individual Mn atom on a free-standing graphene membrane with one C vacancy, its 3 undercoordinated neighbours replaced by N was studied in HSE06+rVV10 on r2SCAN+rVV10 geometries (remark: the same calculation in r2SCAN+rVV10 missed its lab check), where its E_sheet + E_free atom − E_sheet+atom at the most stable site equals 3.89 eV, its ΔETS for atom permeation, referenced to the gas-phase atom equals -0.90 eV, its ΔE_min (ref. adatom on pristine sheet) equals -3.86 eV and its relative energy of the pass-through transition state (zero: adatom on pristine sheet) equals -0.86 eV.
Within ωB97M-V//ωB97X-D3(BJ), the gas-phase dissociation SnMe2I2 → SnMeI2 + CH3 (remark: not checked against measurements) is found to have a ΔE_diss(0 K) of 2.80 eV.
a free-standing (100) film of 8 cation layers cut from tetragonal (P42/nmc) ZrO2 (indexed on a 3.6 × 3.6 × 5.2 Å cell, with 1 × (O replaced by 2 F) on each face per 37 Å² cell) was studied in one-shot HSE06 on r2SCAN+rVV10 orbitals and geometries (remark: not checked against measurements), where its ΔE_bulk of the parent phase relative to the m-phase (P21/c) equals 96.6 meV per cation.
Within transition-state theory on r2SCAN+rVV10, the etch step *In + *PH + HCl(g) + H2O(g) → *In-Cl + *PH-H + H2O(g) (HCl splitting its H-Cl bond over In and PH, with H2O as the proton's relay) on InP(100)-(2×2), ending in P dimers with one H each (1.39 nm² cell) (remark: not checked against measurements; a lower path may exist) is found to have a log10 of the rate constant (s⁻¹) from the adsorbed state at 25 °C of 0.2, a log10 of the rate constant (s⁻¹) from the adsorbed state at 250 °C of 5.3 and a log10 of the rate constant (s⁻¹) from the adsorbed state at 600 °C of 8.0.
the dissociation step *Ru(CO)5 → *Ru(CO)4 + *CO on the (0001) facet of Ru was studied in rev-vdW-DF2 (remark: this method missed its lab check; it probably has a faster way to split; a reactant or product has no intact minimum), where its transition-state energy relative to the gas-phase reactant equals -4.51 eV.
Within ωB97M-V/SMD//B3LYP-D4, the third transition state in the aqueous oxidation of the Si-Si bond of Si(OSiH3)(SiH3)2-SiH3 (a cluster model of silicon under its native oxide) by HO2⁻ (3 further explicit waters, etchant at 1 mol/L, multistep oxidation; at this point: Si-O forms, Si-Si breaks and O-O breaks) is found to have a Wiberg bond order (WBO) of the silicon–silicon bond to the leaving group of 0.67, an intrinsic atomic orbital partial charge on the central silicon atom of 0.72 e and an IAO atomic charge on the departing Si atom of 0.26 e.
An In atom (neighbours O at 2.06, 2.14, 2.21 and 2.30 Å; H at 1.78 Å; nearest metal In at 3.14 Å; 1.78 Å from the defect) at an O vacancy holding one H (charge -1; as H on metal; the missing O was bonded to 3 In and 1 Zn; nearest metals In at 2.0 Å, In at 2.1 Å, Zn at 2.3 Å, In at 2.5 Å and Zn at 3.3 Å) in amorphous In-Ga-Zn oxide (In:Ga:Zn = 2:1:1) was studied in LAK on r2SCAN geometries (remark: such values missed their lab check, which had only other elements; a learned potential made the glass; it may ionize in a larger cell; metals trap two of the electrons, and in HSE06 such forms are almost never as stable as charge +1; includes a lasting rearrangement of the glass), where its ¹¹⁵In quadrupole coupling C_Q (eQV_zz/h) equals -413 MHz and its asymmetry parameter η of the electric field gradient tensor equals 0.59.
Within ωB97M-V//ωB97X-D3(BJ), the gas-phase dissociation Mo(vinyl)F5⁻ → MoF5⁻ + C2H3 (remark: not checked against measurements) is found to have a 0 K dissociation energy of 1.75 eV.
Within ωB97M-V/SMD//B3LYP-D4, the aqueous-phase attack of the HF2⁻ ion that cleaves the Si–N bond of SiF3-NHSiH3 (a cluster representing silicon nitride) (3 further explicit waters, etchant at 1 mol/L, an alternative to the lowest path found, associative path) (remark: this method missed its lab check; the vibrations don't confirm a saddle; ωB97M-V's Si-N barriers are far below those from measured etch rates) is found to have a Gibbs free energy of activation ΔG‡ at 25 °C for the greatest climb from the reactants or any previously reached minimum of 28.9 kJ/mol.
oxygen vacancy in amorphous In–Ga–Zn–O (In:Ga:Zn = 2:1:2) (161-atom sample no. 7) was studied in HSE06 (relaxed in HSE06) + transition-state theory with r2SCAN prefactors (remark: a learned potential made the glass; not checked against measurements; the highest saddle's energy is only estimated), where its lg(D / cm² s⁻¹) at 100 °C for q = +2 equals -19.0, its lg(D / cm² s⁻¹) at 200 °C for q = +2 equals -15.1, its lg(D / cm² s⁻¹) at 300 °C for q = +2 equals -12.6 and its lg(D / cm² s⁻¹) at 400 °C for q = +2 equals -10.9.
the reaction Mo(NH)(OH)Cl2* → Mo(NH)Cl2* + OH* on Mo/N-terminated β-Mo2N(001) was studied in optB88-vdW//rev-vdW-DF2 (remark: the same calculation in rev-vdW-DF2 missed its lab check; the program warned about an electronic state), where its activation energy from the adsorbed reactant equals 1.15 eV.
Within r2SCAN+rVV10, a shorted capacitor of polar (Pca21) Hf0.5Zr0.5O2 (111) between Ru(0001) electrodes (6 cation planes thick, ordered alloy, hcp Ru strained to fit the film, abrupt single-domain model, polarization counted from cubic fluorite, with 1 O removed for each outermost cation at its top interface, polarized toward the top interface, at the interface that the polarization points toward) (remark: not checked against measurements) is found to have a height of the first electrode layer above the film's outermost cations of 2.30 angstrom, a corrugation of the electrode plane nearest the film of 0.28 angstrom and a net charge of the nearer electrode half by Bader partitioning, normalised to interface area of -6.64 e/nm².
Within rev-vdW-DF2, the reaction SiClN(C(CH3)(NCH(CH3)2))(CH(CH3)2)* → iPr-amd* + SiCl* on Si-terminated NiSi2(111) (iPr-amd: N,N'-diisopropylacetamidinate) (remark: this method missed its lab check; the barrier may be too low, as DFT didn't follow the whole path) is found to have an activation energy from the adsorbed reactant of 0.72 eV.
Within DFT (PBEsol), Ti on the Ni site at the Σ3 (112)[1-10] symmetric tilt grain boundary of CsCl-type NiAl (1.24 solute atoms per nm²) (remark: not checked against measurements) is found to have a segregation energy at the most favourable site relative to the corresponding bulk NiAl site, negative if bound of -0.67 eV.
Substitutional germanium on the phosphorus site in GaP was studied in hybrid DFT (HSE06) (remark: not checked against measurements), where its lowest thermodynamically stable charge state equals -1 e.
Within rev-vdW-DF2, the band of the O-H stretch of OH bonded to two Al (one mode per cell) at the reacting site after the step O-H* + MoOCl4 → O-MoOCl3* + HCl on hydroxylated α-Al2O3(0001) surface with 15.3 bridging OH groups per nm² (1.4 nm² cell) (remark: the product may have lower forms) is found to have an average length of the stretching bonds of 0.970 angstrom.
Within r2SCAN+rVV10, the reaction Si-N + H2O → Si-OH + H-N of one molecule with one Si-N bond in silicon-rich amorphous SiN:H containing 13 at.% hydrogen (modeled as Si52N56H16) (at one 1.78 Å bond picked for a low transition state, with the attacked Si bonded to 3 N and 1 Si, and the leaving N to 3 Si at angles of 103° and 113° to the bond, at the transition state) (remark: the glass is a bond-switching model) is found to have an imaginary frequency ωi of the unstable mode in an otherwise rigid glass of 960 cm⁻¹, a distance between the attacked Si and the leaving N of 2.01 angstrom, a Si–O distance (attacked atom to the molecule's O) of 1.87 angstrom, a r(O_mol···H_transferred) of 1.16 angstrom and an internuclear distance r from the migrating H to the leaving-group N of 1.36 angstrom.
the gas-phase reaction W(CO)5(NMe3) → W(CO)4(NMe3) + CO was studied in PBE0-D3(BJ) (remark: this method missed its lab check), where its bond dissociation enthalpy at 298 K equals 179.1 kJ/mol and its ΔS(298 K, 1 bar) for the reaction equals 181 J/(mol K).
monoclinic (P21/c) ZrO2 with Mg on 6.25% of the cation sites and compensating vacancies on 3.12% of the O sites (clamped to the polar phase's (001) plane at 0% biaxial strain, in its own lowest orientation, one quasi-random Zr30Mg2O62 cell) was studied in r2SCAN+rVV10, where its Bader charge of Mg (average) equals 1.77 e, its Bader charge of Zr (average) equals 2.67 e and its Bader charge of O (average) equals -1.35 e.
Co (P6_3/mmc, no. 194) (under a constant hydrostatic pressure of 4 GPa, in tension along [2-1-10], other stresses relaxed, stress and strain counted from the hydrostatic state) was studied in RPBE (remark: not checked against measurements; the functionals may not fail in the same way), where its ideal tensile strength σ_ideal at the first Cauchy stress maximum equals 9.83 GPa and its engineering strain at the peak of the tensile stress–strain curve equals 7.0 %.
Ru migration by the vacancy mechanism in Ti2N (P42/mnm) (on Ti's site, paired with a vacancy of Ti, rich limits set by the pure elements or spontaneous vacancies, ignoring other compounds) was studied in PBEsol on r2SCAN geometries (remark: the same calculation in r2SCAN missed its lab check; diffusion in real samples may be far faster), where its Ti-rich activation energy for diffusion via equilibrium vacancies equals 6.55 eV and its N-rich activation energy for diffusion via equilibrium vacancies equals 4.34 eV.
Substitutional carbon on the silicon site adjacent to substitutional oxygen on the nitrogen site in beta-Si3N4 (P6_3/m, no. 176) (charge 0, spin 1/2, on the N site with 3 Si at a mean 1.73 Å, about Cs symmetry, nucleus: Si with 4 N at 1.72 to 1.76 Å, 2.72 Å from the atom with the most spin, mean of 2 alike) was studied in DD-PBE0 on HSE06 geometries (remark: the isotropic part lacks core polarization), where its isotropic ²⁹Si hyperfine parameter A_iso equals -33.5 MHz and its b(²⁹Si) (A∥ = a + 2b) equals -1.97 MHz.
Au on Ga's site in α-Ga2O3 (R-3c) (with the pure elements as reservoirs) was studied in r2SCAN with HSE06 band edges (remark: not checked against measurements), where its formation energy with the Fermi level at midgap equals 6.84 eV and its energetically most favorable charge state, Fermi level halfway between VBM and CBM equals 1 e.
Within scalar-relativistic r2SCAN, a pair of neutral S and Cs atoms in vacuum (lowest electronic state found, relative to the separate atoms) (remark: not checked against measurements) is found to have an E_int at R = 1.2 Å of 79.75 eV, an E_int at R = 1.3 Å of 53.71 eV, an E_int at R = 1.4 Å of 35.61 eV, an E_int at R = 1.5 Å of 23.44 eV, an E_int at R = 1.6 Å of 15.30 eV and an E_int at R = 1.8 Å of 5.806 eV.
an isolated pair of neutral Ca and Ge atoms (lowest electronic state found, spin-unrestricted) was studied in scalar-relativistic MP2 (remark: unlike r2SCAN's), where its number of unpaired electrons (nα − nβ) at r = 0.9 Å equals 0.00.
Within rev-vdW-DF2, the reaction ZrCl3* → ZrCl2* + Cl* on Si-terminated ZrSi2(021) (axes c < a < b) (remark: this method missed its lab check) is found to have an activation energy from the adsorbed reactant of 0.90 eV.
a CH3CH2CH2CH2 surface species on tetragonal MoSi2(110) with Mo and Si in the outermost layer was studied in rev-vdW-DF2 (remark: this method missed its lab check), where its formation energy ΔEf with respect to gaseous CH4 and H2 equals 1.92 eV.
Within ωB97X-D3(BJ), the gas-phase protolysis Co(tmeda)Cl2 + HCOOH → Co(tmeda)(HCOO)Cl + HCl (tmeda: tetramethylethylenediamine) is found to have a change in entropy from reactants to products at 298 K and 1 bar of -24.1 J/(mol K) and a ΔZPE_rxn of -11.3 kJ/mol.
O diffusion toward the bulk at the Al(111) surface (2.0 O atoms/nm², from its most stable site on the surface to that up to 2.15 Å deep) was studied in RPBE + harmonic transition-state theory on rescaled rev-vdW-DF2 geometries and vibrations, where its base-10 logarithm of the rate constant in s⁻¹ at 200 °C equals -6.7, its base-10 logarithm of the rate constant in s⁻¹ at 300 °C equals -3.2 and its base-10 logarithm of the rate constant in s⁻¹ at 400 °C equals -0.8.
Within CCSD(T)//ωB97X-D3(BJ), the gas-phase protolysis Al(C2H5)3 + HI → Al(C2H5)2I + C2H6 (remark: the same calculation in ωB97M-V missed its lab check on activation energies; its basis overbinds saddles with such heavy atoms, so the barrier is probably too low) is found to have an enthalpy barrier at 298 K with respect to the free reactants on the singlet potential energy surface of -7.0 kJ/mol.
Sc-substituted polar orthorhombic Hf0.5Zr0.5O2 with Sc on 6.25% of cation sites and 1.56% of the O sites vacant to compensate it ((001) film at +1% biaxial strain, one quasi-random Hf15Zr15Sc2O63 cell) was studied in DFT (PBEsol) (remark: not checked against measurements), where its computed energy band gap (counting any defect levels) equals 3.49 eV.
Within RPBE, the Σ43 (335)[1-10] symmetric tilt grain boundary in rock-salt HfN (remark: not checked against measurements) is found to have an interfacial energy of the grain boundary of 1.631 J/m2.